Simulation summary

Mo4Se5S3 (Cm), sheet, 2 layers by SevenNet-0+D3(BJ) (machine-learned potential) -> cleaving energy 0.49 J m-2
monoclinic SnSSe (C2/m, #12), sheet, 3 ML by PET-OMAD-S+D3(BJ) (machine-learned potential) -> cleaving energy 0.57 J m-2
rhombohedral ordered In0.5Ga0.5Se (R3m, #160), sheet, 4 ML by PET-OMAD-S+D3(BJ) (machine-learned potential) -> cleaving energy 0.49 J m-2
triclinic In2GaSe3 (P1, #1), sheet, 2 ML by PET-MAD-S 1.6+D3(BJ) (machine-learned potential) -> cleaving energy 0.31 J m-2
orthorhombic antimony trisulfide (Sb2S3) (Pnma, #62), sheet, thickness 1 layer by PBE+D3(BJ) -> cleaving energy 0.58 J m-2
hexagonal tungsten disulfide (WS2) (P63/mmc, #194), sheet, 3 ML by PBE+D3(BJ) -> cleaving energy 0.59 J m-2
monoclinic Mg2ZnCl6 (C2/m, #12), sheet, thickness 1 layer by PET-OMat-S+D3(BJ) (machine-learned potential) -> cleaving energy 0.20 J m-2
rhombohedral BiSbTe3 (R3m, #160), sheet, 2 ML by SevenNet-0+D3(BJ) (machine-learned potential) -> cleaving energy 0.44 J m-2
In2SbCl (P-6m2), sheet, 1 layer by rev-vdW-DF2 -> cleaving energy 0.14 J m-2
monoclinic NbMoS4 (C2/m, #12), sheet, thickness 1 layer by LDA -> cleaving energy 0.35 J m-2
TiAsCl (P3m1), sheet, 1 layer by PBE+D3(BJ) -> cleaving energy 0.43 J m-2
orthorhombic PdTa2Se5 (Cmcm, #63), sheet, thickness 1 layer by r2SCAN+D3(BJ) -> cleaving energy 0.40 J m-2
1T-titanium diselenide, sheet, thickness 1 layer by PBE+D3(BJ) -> cleaving energy 0.56 J m-2
monoclinic HfPtS2Se2 (Pm, #6), sheet, thickness 1 layer by MACE-MPA-0+D3(BJ) (machine-learned potential) -> cleaving energy 0.57 J m-2
1T-platinum diselenide (P-3m1, #164), sheet, 3 ML by LDA -> cleaving energy 0.43 J m-2
monoclinic ordered W0.5Mo0.5S1.5Se0.5 (Cm, #8), sheet, 2 ML by PET-OMat-S+D3(BJ) (machine-learned potential) -> cleaving energy 0.54 J m-2
12R-lead iodide, sheet, thickness 1 layer by PBE+D3(BJ) -> cleaving energy 0.20 J m-2
monoclinic ZrSn2S6 (C2/m, #12), sheet, thickness 1 layer by LDA -> cleaving energy 0.23 J m-2
monoclinic ordered HfSe1.5S1.5 (Pm, #6), sheet, 3 ML by PET-MAD-S 1.6+D3(BJ) (machine-learned potential) -> cleaving energy 0.32 J m-2
orthorhombic tin selenide (Pnma, #62), sheet, 2 ML by LDA (remark: doubtful) -> cleaving energy 0.45 J m-2
MgHgI4 (P21/m), sheet, 1 layer by PET-OMAD-S+D3(BJ) (machine-learned potential) -> cleaving energy 0.32 J m-2
CdCl2-type CoCl2 (R-3m), sheet, 3 layers by LDA -> cleaving energy 0.24 J m-2
Ga2TeSe (R3m), sheet, 1 layer by PET-OMat-S+D3(BJ) (machine-learned potential) -> cleaving energy 0.30 J m-2
3R-niobium disulfide, sheet, thickness 1 layer by rev-vdW-DF2 -> cleaving energy 0.40 J m-2
monoclinic MoReS4 (Cm, #8), sheet, thickness 1 layer by LDA -> cleaving energy 0.36 J m-2
monoclinic HfSSe (C2/m, #12), sheet, 3 ML by r2SCAN+D3(BJ) -> cleaving energy 0.34 J m-2
rhombohedral BiSbS3 (R3m, #160), sheet, 3 ML by PET-OMat-S+D3(BJ) (machine-learned potential) -> cleaving energy 0.32 J m-2
monoclinic Cd2SbPS6 (Cm, #8), sheet, thickness 1 layer by PBE+D3(BJ) -> cleaving energy 0.32 J m-2
beta-hafnium nitride bromide (R-3m, #166), sheet, 3 ML by PBE+D3(BJ) -> cleaving energy 0.32 J m-2
monoclinic CdNiCl4 (C2/m, #12), sheet, thickness 1 layer by LDA -> cleaving energy 0.24 J m-2
SnCuO2 (P4mm), sheet, 2 layers by PBE+D3(BJ) (remark: doubtful) -> cleaving energy 0.46 J m-2
rhombohedral yttrium monochloride (YCl) (R-3m, #166), sheet, 2 ML by vdW-DF-C09 -> cleaving energy 0.37 J m-2